{"formula": "RhPd2In6", "sg": "P-3m1", "xc": "DFT-HSE06", "remark": "doubtful: it includes the strain energy of another functional's geometry", "formation energy [eV per atom]": -0.51}
{"formula": "Li6AsP", "sg": "Amm2", "xc": "SevenNet-0 (machine-learned potential)", "volume [Å³ per atom]": 15.7}
{"formula": "AgTl2CrCl6", "sg": "C2/m", "case": "In-on-Tl substitution, 1 out of 8", "xc": "vdW-DF2", "net spin moment of the cell [μB]": 12, "largest spin moment on one atom [μB]": 2.814}
{"formula": "Cs2Ag2ZrS3Se", "sg": "P1", "case": "neutral O interstitial, 36-atom cell, from the pure elements", "xc": "DFT-HSE06", "remark": "doubtful: it includes the strain energy of another functional's geometry", "formation energy [eV]": -0.86}
{"formula": "In5GaP5As", "sg": "P3m1", "case": "C-on-P substitution (site 4 of 5), 1 out of 20", "xc": "DFT-PBEsol", "remark": "doubtful", "net spin moment of the cell [μB]": 0.438, "largest spin moment on one atom [μB]": 0.042}
{"formula": "PtAu", "sg": "Cmmm", "case": "(100) face, 6.9 Å thick film", "xc": "DFT-HSE06", "work function [eV]": 4.77}
{"formula": "Li3NbO4", "sg": "I-43m", "case": "Ga substituting for Nb, 1 in 4", "xc": "DFT-PBEsol", "calculated widest gap near the Fermi level [eV]": 3.706, "calculated gap between filled and empty levels [eV]": 0.050}
{"formula": "In2Ga2N3As", "sg": "R3m", "case": "(11-20) face, 8.9 Å thick film", "xc": "mBEEF", "ionization potential [eV]": 4.97}
{"formula": "Cd2HgO3", "sg": "Imm2", "case": "(010) surface, 5.4 Å film", "xc": "DFT (LDA)", "ionization potential [eV]": 5.82}
{"formula": "La3AlO", "sg": "Cmcm", "case": "Y-on-La substitution (15-fold site), 1 out of 18", "xc": "r2SCAN+rVV10", "density of states within about 0.4 eV of the Fermi level [states/eV per atom]": 0.763}
{"formula": "Ca2Ag", "sg": "I4/mmm", "case": "(100) face, 7.3 Å thick film", "xc": "HISS", "work function [eV]": 2.96}
{"formula": "Cd4ZnSe2Te3", "sg": "R3m", "case": "(11-20) face, 8.8 Å thick film", "xc": "DFT-PBEsol", "ionization potential [eV]": 5.44}